First-principles data

At the r2SCAN+rVV10 level, inverse perovskite Ba3SiO shows a density of 4.99 g/cm³, an energy above competing phases of -32 meV/atom and a cohesive energy of 4.32 eV/atom. At the r2SCAN+rVV10 level, GeTaWS7 [Pm] shows a theoretical band gap of 0.00 eV. According to r2SCAN+U+rVV10, TiCF7 [P-1] has a net magnetic moment of 0.00 μB per atom. At the r2SCAN meta-GGA level, V4N3 [Pbam] shows a volume of 9.5 Å³ per atom. According to r2SCAN+rVV10, La2Zn3P4 [P21/m] has a theoretical least direct gap of 0.43 eV. According to r2SCAN+rVV10, ordered Sn0.5Si0.5O2 [C2] has a volume of 12.5 Å³ per atom. At the r2SCAN meta-GGA level, the Al3CoFe(0001) surface [P3m1] shows a surface energy of 1.87 J/m². At the r2SCAN meta-GGA level, Nb4RuBa3O14F [P4bm] shows a largest atomic moment of 0.59 μB, a magnetisation of 0.00 T and a lead of parallel spins over the best other order of -1 meV per magnetic atom. At the r2SCAN meta-GGA level, InCu3O3 [P2/c] shows a density of 6.61 g/cm³, an energy above competing phases of 75 meV/atom, a cohesive energy of 4.15 eV/atom and a states at Fermi level of 0.05 per eV per atom. According to r2SCAN+rVV10, RuZrF8 [P-1] (ISPIN = 1) has a theoretical band gap of 0.00 eV. According to r2SCAN+rVV10, Ba3PbTe4 [Pm-3m] has a volume of 41.2 Å³ per atom. At the r2SCAN meta-GGA level, NiCoThLa10Sb11 [P1] shows a volume of 32.5 Å³ per atom.